Simulation summary

crystal & symmetry & functional & remark & result \\
\hline
MnIn6Cl8 & R-3 & r²SCAN+U+rVV10 & - & antiferromagnetic ordering temperature 1.1 K; mean-field ordering temperature 1.7 K; Curie–Weiss temperature -2.3 K; magnon band width 0.20 meV; maximum magnon velocity 0.18 km/s; minimum spin-wave velocity 0.09 km/s \\
Ca3Ni4Zn2 & C2/m & DFT (r2SCAN) & - & density of states at the Fermi level 0.47 per eV per atom \\
Sr8ZnSn2 & C2/m & DFT (r2SCAN) & - & relative change in magnetic moment per unit volumetric strain, (dM/M)/(dV/V) 0.05; bulk modulus B 19.1 GPa \\
ScAu8 & I4/mmm & DFT (r2SCAN) & - & real part of the dielectric function at 633 nm -9.1; imaginary part of the dielectric function at 633 nm 9.5 \\
Ti2RuRh & Fm-3m & DFT (r2SCAN) & - & ΔEf -0.80 eV atom⁻¹ \\
YScPt2 & P4/mmm & DFT (r2SCAN) & - & Drude plasma frequency 6.62 eV; Fermi-surface rms average of vF 7.92 ×10⁵ m/s; ρ·λ 9.08 ×10⁻¹⁶ Ω m²; minimum plasma energy ħω_p 6.58 eV; ħω_p (max) 6.64 eV; resistivity–mean free path product along the best axis 9.05 ×10⁻¹⁶ Ω m² \\
SmZnPO & R-3m & hybrid DFT (HSE06) & 4f levels left out & theoretical direct gap Eg^dir 2.18 eV \\
Rb2K3TlBr6 & C2/m & r²SCAN+rVV10 & - & Tl 6p orbital occupancy per atom 0.8; Br 4p orbital occupancy per atom 5.7; centre of gravity of the occupied Br 4p states with respect to the top of the valence band -1.14 eV \\
Pt9In2Bi & P4/mmm & DFT (r2SCAN) & - & imaginary part of the dielectric constant due to interband transitions at 0.5 eV 21; imaginary part of the dielectric constant due to interband transitions at 0.75 eV 28; imaginary part of the dielectric constant due to interband transitions at 1 eV 33; imaginary part of the dielectric constant due to interband transitions at 1.25 eV 47; imaginary part of the dielectric constant due to interband transitions at 1.5 eV 46; imaginary part of the dielectric constant due to interband transitions at 2 eV 40 \\
Fe15Rh & Pm-3m & DFT (r2SCAN) & - & Fe 3d partial density of states at the Fermi level per eV per Fe atom 0.68; Rh 4d partial density of states at the Fermi level per eV per Rh atom 0.33 \\
Pd5Au7 & C2/m & DFT (r2SCAN) & - & volume 16.6 Å^3/atom \\
MgHg2Te3 & Cc & r²SCAN+rVV10 & - & electron density-of-states effective mass 0.072 mₑ; effective density of states in the conduction band at room temperature 4.8e+17 cm^-3; ΔE to next CB 0.85 eV; mh* 0.62 mₑ; m*_DOS,h 1.4 mₑ; effective density of states in the valence band at room temperature 4.3e+19 cm^-3 \\